Calculated properties

We ran DFT-r2SCAN on the (11$\bar{2}$0) face of rubidium lead fluoride (RbPbF$_{3}$) [R3c] (remark: perhaps lowered by a distortion) and found that its surface energy σ is 0.16 J/m².